First-principles data

LAK on r2SCAN geometries gives an O atom (bonded to 2 In and 2 Zn; 3.28 Å from the defect) at an O vacancy with one H 2.1 Å away (charge -1; as H on metal; the missing O was bonded to 2 In and 2 Zn; the metals nearest to the vacant site are Zn at 1.7 Å, In at 2.0 Å, Zn at 2.3 Å, In at 2.6 Å and Zn at 2.6 Å) in non-crystalline In-Zn oxide of metal composition In:Zn = 1:3 (remark: such values missed their lab check; a learned potential made the glass; it may ionize in a larger cell; metals trap two of the electrons, and in HSE06 such forms are almost never as stable as charge +1) a C_Q(¹⁷O) of 2.85 MHz.